Computed values

[transition-state theory on r²SCAN+rVV10 with PBEsol's prefactor] a single Rh adatom on Rh(111) with Au in a quarter of its top layer (remark: not checked against measurements; functionals disagree on its spin; the slab's magnetism may be an artefact; the added element's arrangement is assumed): rate constant k_hop(25 °C) per path, easiest direction = 130 s⁻¹, rate constant k_hop(100 °C) per path, easiest direction = 14000 s⁻¹, rate constant k_hop(250 °C) per path, easiest direction = 3.1e+06 s⁻¹, rate constant k_hop(400 °C) per path, easiest direction = 6.1e+07 s⁻¹
[transition-state theory on r²SCAN+rVV10] amorphous Al2O3 film surface with an areal OH density of 7.2/nm², MoF6 adsorbed on a full inhibitor layer of bis(dimethylamino)dimethylsilane (bound by SiMe2(NMe2)2 + H* → SiC4H12N* + C2H7N; 1.8 per nm²), less one molecule per cell,, 1.11 nm² cell (remark: not checked against measurements; one patch of a glass that a learned potential made; the slab has a lower form; with estimated vibrations): activation energy for molecular desorption from the Arrhenius equation at 400 °C = 1.21 eV, log10(A_des / s⁻¹) for molecular desorption at 400 °C = 18.0, base-10 logarithm of the rate constant for desorption of the intact molecule in s⁻¹ at 250 °C = 6.3, base-10 logarithm of the rate constant for desorption of the intact molecule in s⁻¹ at 400 °C = 8.9, base-10 logarithm of the rate constant for desorption of the intact molecule in s⁻¹ at 550 °C = 10.6
[r²SCAN with spin–orbit coupling] Mg2Ir5BeB2 in P4/mbm, r2SCAN structure: (ρ₀λ)_a, constant mean free path = 29.3 ×10⁻¹⁶ Ω m², resistivity–mean free path product for transport along c, constant-λ approximation = 6.82 ×10⁻¹⁶ Ω m², ρλ product (constant mean free path, from the direction-averaged conductivity) = 14.0 ×10⁻¹⁶ Ω m²
[HISS] F_O defect in a-Ga-Zn-O (Ga/Zn = 1/5), at an O site originally bonded to Ga at 1.84 Å, Zn at 1.96 Å, Zn at 2.06 Å, Zn at 2.15 Å, Fermi level at the conduction band minimum, against ½F2 and ½O2 (remark: a learned potential made the glass; not checked against measurements; one site in one model; the ion has left its site, so it's more like an interstitial near a neutral vacancy): energy of formation for charge state -1 = -0.19 eV
[PBE0-D3(BJ)//ωB97X-D3(BJ)] gaseous Ir(CO)(NH3), name: ammine(carbonyl)iridium (remark: not checked against measurements; includes a large, rough spin-orbit shift): vertical electron affinity = 0.38 eV, EA_ad = 0.52 eV, anion vertical electron detachment energy (VEDE) = 0.56 eV
[r2SCAN] interstitial O in amorphous In-Ga-Zn oxide (In:Ga:Zn = 1:4:1), Fermi level at the conduction band minimum, against ½O2 (remark: a learned potential made the glass; not checked against measurements, and a related check on crystals missed): formation energy spread (1σ) over sites at charge 0 = 0.28 eV, formation energy spread (1σ) over sites at charge -2 = 0.47 eV
[LC-ωPBE-D3(BJ)/SMD//B3LYP-D4] SiF3-OB(OH)2 + F⁻ reaction in water (Si-O cleavage, borosilicate glass cluster model), 3 further explicit waters, etchant at 1 mol/L, associative path (remark: this method missed its lab check): reactant-complex free energy at 25 °C, referenced to the free reactants = 18.4 kJ/mol, relative Gibbs energy of intermediate 1 (adduct, 25 °C, separated reactants = 0) = -31.6 kJ/mol, Gibbs energy at 25 °C of the second transition state, where the silicon–oxygen bond forms, referenced to infinitely separated reactants = -11.4 kJ/mol, Gibbs free energy change from the separated reactants to the second intermediate, an adduct, at 25 °C = -30.4 kJ/mol, Gibbs free energy of TS3 (3 H transfers) relative to the separated reactants at 25 °C = -0.3 kJ/mol, Gibbs free energy change for forming the third intermediate (adduct) from the isolated reactants at 25 °C = -17.5 kJ/mol
[HSE06 at r²SCAN's lattice] InGaZnO4 (indium gallium zinc oxide) in P2/m, (Al_Ga–O_i) defect complex, Ga and Zn ordered in rows, charge +1, C1 but nearly Cs symmetry, local vibrational mode: the 2nd highest of 3 (remark: its lab check passed, but had no case like this; may lie within the host's longitudinal optical band): vibrational frequency in the harmonic approximation = 718 cm-1
[RPBE//rev-vdW-DF2] reaction Ru(C2H5)Cp(CO)2* → Ru(C2H5)Cp(CO)* + CO* on Ru(0001) precovered with 1.9 (Cp) per nm², 1.59 nm² cell: transition-state level on the energy profile, with the gas-phase reactant as zero = 0.19 eV, coverage-induced shift of the transition-state energy from its clean-surface value, both relative to the gas phase = 0.48 eV
[rev-vdW-DF2] SiF2N(CH3)2 adspecies on the Si termination of NiSi2(111): shortest N-Si distance (adsorbate N, surface Si) = 2.00 angstrom, minimum Si-Si bond length between adsorbate and surface = 2.34 angstrom, carbon–nitrogen bond length in the adsorbate = 1.50 angstrom, nitrogen–silicon bond length in the adsorbate = 1.91 angstrom, silicon–fluorine bond length in the adsorbate = 1.61 angstrom
[r2SCAN] Al3 Y1 in P63/mmc, substitutional Al on the Y sublattice paired with a single Y vacancy (remark: not checked against measurements): saddle-point volume minus initial-state volume for a basal-plane jump = 8.3 Å3, harmonic TST attempt frequency (Vineyard) for basal-plane hops = 1100 THz, magnitude of the imaginary frequency at the saddle point for basal-plane migration = 1.7 THz
[HISS] interstitial carbon near the 4H-SiC(11-20)/SiO2 interface, 0.9 Å into the 4H-SiC from interface 1, bonded to 1 C + 2 Si at charge +2, bonded to 1 C + 3 Si at charge -2 (remark: one site in one model; a lower state of another sort isn't counted; the defect moves or rebonds away from this site; not converged with the cell's size; the same calculation in HSE06 missed its lab check): effective U for charge state -1 = -0.37 eV
[RPBE on rescaled rev-vdW-DF2 geometries] one zirconium atom substituting for silicon in the uppermost plane of the silicon-terminated (112) face of tetragonal MoSi2 (remark: the same calculation in rev-vdW-DF2 missed its lab check on pure metals): reaction energy ΔE for host + Zr(s) → Zr-substituted host + Si(s) = -0.28 eV, solute segregation energy (zero at the corresponding site 4.4 Å deep, negative where this site is more stable) = -1.59 eV
[HSE06-D3(BJ) on r²SCAN+rVV10 geometries] bilayer of WSSe (S-W-Se from the bottom) in AbA AcA stacking, sites lettered from the bottom, anions in capitals (remark: not checked against measurements): electrostatic potential offset between vacuum plateaus (top minus bottom) = 1467.2 mV
[harmonic transition-state theory on r²SCAN+rVV10//rev-vdW-DF2] reaction Sc(cyclo[C(CH2)CHCHCHCH])* → Sc* + cyclo[C(CH2)CHCHCHCH]* on Al/Sc-terminated Al3Sc(111) precovered with 12.1 N per nm², 1.16 nm² cell (remark: the same calculation in rev-vdW-DF2 missed its lab check on clean surfaces' barriers; the surface itself rearranges; the layer rearranges into a lower form than its reference; the layer has a lower arrangement that the search missed; counts from the reactant's rearranged layer; the top may be too high, as its layer is in a higher form than the reactant's; may include a further rebuilding of the surface): log10(k1/s⁻¹), forward step, T = 200 °C = -17.1, log10(k1/s⁻¹), forward step, T = 300 °C = -11.9, log10(k1/s⁻¹), forward step, T = 400 °C = -8.2
[r2SCAN] CoSi/O/CoSi stack ((001)-oriented B20 leads, 7.8 O atoms/nm²), listed from the bottom up, close-packed rows parallel (remark: an idealized interface; a lower structure may exist): mean Bader partial charge of O in the interlayer = -1.66 e, minimum O-Si internuclear distance = 1.63 angstrom, minimum O-Co internuclear distance = 1.91 angstrom
[HSE06-D3//r²SCAN+rVV10] AlHMe2 adsorbed on Si(100)-(2×1), with one H on each dimer atom, coverage 0.85 per nm², reacted: 1 of its H on 1 Si, its Al on 1 Si, inserted into a surface bond, and in the surface 1 Si-Si bond opened (remark: not checked against measurements; counts from the monomer, though the vapour can be largely dimers; other products may be lower): reaction energy for chemisorption from the gas, with reaction at the surface (negative = exothermic) = -0.95 eV
[B2GP-PLYP-D3(BJ)//ωB97X-D3(BJ)] gas-phase dissociative ionization e⁻ + SiEt(OMe)2 → Si(OMe)2⁺ + C2H5 + 2 e⁻ (remark: not checked against measurements): thermodynamic energy threshold E_thr at 0 K = 9.93 eV
[LAK on r²SCAN geometries] amorphous In-Zn mixed oxide with a molar In-to-Zn ratio of 1:1, Zn atom (neighbours O at 1.96, 1.97, 2.03, 2.09 and 2.35 Å; nearest metal Zn at 2.95 Å; 2.41 Å from the defect) at interstitial H (charge +1; as a hydroxyl; nearest metals Zn at 2.2 Å, Zn at 2.4 Å, Zn at 2.5 Å, In at 2.6 Å and In at 2.7 Å) (remark: such values missed their lab check; a learned potential made the glass; includes a lasting rearrangement of the glass): QCC C_Q for Zn-67 = 25.4 MHz, asymmetry parameter of the nuclear quadrupole interaction = 0.36
[binary-encounter-Bethe (BEB) theory on Hartree-Fock orbitals with an ωB97M-V threshold] gaseous InMe2(NSi2H6), name: (disilylamido)dimethylindium (remark: not checked against measurements): electron-impact ionization rate constant (Maxwellian EEDF, Te = 2 eV) = 5e-16 m³/s, electron-impact ionization rate constant (Maxwellian EEDF, Te = 3 eV) = 4.1e-15 m³/s, electron-impact ionization rate constant (Maxwellian EEDF, Te = 5 eV) = 2.7e-14 m³/s, electron-impact ionization rate constant (Maxwellian EEDF, Te = 10 eV) = 1.4e-13 m³/s
[LDA] tetragonal (P42/nmc) HfO2 with Er on 6.25% of the cation sites and compensating vacancies on 1.56% of the O sites, clamped to the polar phase's (001) plane at 0% biaxial strain, in its own lowest orientation, one quasi-random Hf30Er2O63 cell (remark: not checked against measurements; the tetragonal cell is distorted, and is tetragonal only on average): shortest lattice parameter of the pseudocubic cell = 4.991 angstrom, intermediate pseudocubic lattice parameter = 5.030 angstrom, longest pseudocubic axis = 5.193 angstrom
[scalar-relativistic r²SCAN] free pair of neutral vanadium and bromine atoms, lowest electronic state found, relative to the separate atoms (remark: not checked against measurements): interatomic potential at 0.25 Å = 8565.0 eV, interatomic potential at 0.3 Å = 5598.9 eV, interatomic potential at 0.35 Å = 3882.6 eV, interatomic potential at 0.4 Å = 2664.9 eV, interatomic potential at 0.45 Å = 1862.4 eV, interatomic potential at 0.5 Å = 1343.5 eV
[scalar-relativistic r²SCAN] free pair of neutral silver and barium atoms, lowest electronic state found, relative to the separate atoms (remark: not checked against measurements): interatomic potential at 2.4 Å = -0.709 eV, interatomic potential at 2.6 Å = -1.376 eV
[ωB97M-V/SMD//B3LYP-D4] the aqueous cleavage of the Si-N bond of Si(NH2)2(OH)-NHSiH3 (a cluster model of silicon nitride) by HF2⁻ with NH4⁺, 3 further explicit waters, etchant at 1 mol/L, its parts already together, associative path (remark: this method missed its lab check): Gibbs free energy change for forming the third intermediate (adduct) from the isolated reactants at 25 °C = -47.6 kJ/mol, Gibbs free energy of the fourth transition state (H transfer) relative to the separated reactants at 25 °C = -21.2 kJ/mol, free energy of the adduct INT4 relative to the isolated reactants at 25 °C = -22.7 kJ/mol, Gibbs free energy of TS5 (H transfer) relative to the separated reactants at 25 °C = -14.2 kJ/mol, ΔG(INT5, adduct) at 25 °C relative to separated reactants = -16.7 kJ/mol, relative free energy of TS6 (Si-N scission, 25 °C, isolated reactants = 0) = -6.5 kJ/mol
[HSE06] O_i near the interfaces of the HfO2/SiO2/Si(001) stack, 0.6 Å into the Si from interface 1, the upper (001) face of Si against SiO2, bonded to 2 Si at charge 0, bonded to 2 Si at charge -2, Fermi level at the VBM of Si, against O2 molecules (remark: one site in one model; not converged with the cell's size; not checked against measurements): formation energy for a defect charge of 0 = -4.43 eV
[rev-vdW-DF2] elementary step Si2H6(ads) + F(ads) → SiH3SiH2(ads) + HF(ads) on the Si-terminated (10-12) surface of NbSi2 (remark: this method missed its lab check): activation energy relative to the separately adsorbed reactants = 1.51 eV
[ωB97M-V//ωB97X-D3(BJ)] electron-attachment-induced dissociation of gaseous AsBr into Br⁻ and a neutral arsenic atom (remark: not checked against measurements): thermodynamic energy threshold E_thr at 0 K = -0.66 eV
[r²SCAN+rVV10] vitreous HfAl2O5, reaction Al-O + NH3 → Al-NH2 + H-O of one molecule with one Al-O bond, at one 1.83 Å bond picked for a low transition state and for a low product, with the attacked Al bonded to 4 O, and the leaving O to 2 Al and 1 Hf at angles of 109° and 132° to the bond, in the product (remark: a learned potential made the glass; other bonds change too): atoms-in-molecules (AIM) charge on the Al undergoing attack = 2.48 e, atoms-in-molecules (AIM) net charge of the leaving oxygen = -1.48 e, Bader charge on the N atom of the molecule = -1.66 e, net Bader charge on the transferring H = 0.67 e
[ωB97X-D3(BJ)] gaseous BiBr⁻, doublet, anion of: bismuth monobromide: charge on the Bi atom from Hirshfeld population analysis (HPA) = -0.56 e, charge on the Br atom from Hirshfeld population analysis (HPA) = -0.44 e, spin population (Hirshfeld) of the bismuth atom = 0.95, spin population (Hirshfeld) of the bromine atom = 0.05
[r²SCAN-D4//ωB97X-D3(BJ)] electron-induced fragmentation of a free Ca(O2CH) molecule into a singly charged calcium cation, neutral O2CH and 2 outgoing electrons (remark: not checked against measurements): thermodynamic energy threshold E_thr at 0 K = 10.64 eV
[HSE06+D3(BJ)] an O vacancy near the interface of amorphous HfO2 on monolayer MoS2, 2.1 Å into the amorphous HfO2 from interface 1, at a site bonded to 3 Hf, Fermi level at the VBM of monolayer MoS2, against O2 molecules (remark: one site in one model; a lower structure may be missing; not checked against measurements): formation energy for a defect charge of +2 = -0.36 eV
[HISS] regular B-N bond near the interface of h-BN on monolayer MoS2, 1.8 Å into the h-BN from interface 1, total charge 0, reaction: among the atoms of B-N + H2, a step that breaks H-H and forms B-H and N-H (remark: one path at one site in one model; a more direct path may be much lower; an end point may not be fully relaxed; may include a change elsewhere in the stack; not checked against measurements): Ea,fwd = 1.84 eV, reverse activation energy = 0.60 eV